First-principles data

compound & space group & case & theory & result \\
\hline
SnGe2Te6 & C2/c & - & DFT-PBEsol & formation energy -0.01 eV per atom \\
Hf3ZrC2S2 & P3m1 & neutral S-on-C antisite (next to 3 Hf and 3 Zr), 32-atom cell, from the pure elements & DFT-PBEsol & formation energy 0.58 eV \\